r2SCAN+rVV10 gives Lu2ZnS4 (space group P3m1, #156) a G of 35 GPa and a modulus of elasticity in tension of 92 GPa.
DFT-r2SCAN gives ZnGaNbWMoO8 (space group Cc, #9) a G of 91 GPa and a modulus of elasticity in tension of 238 GPa.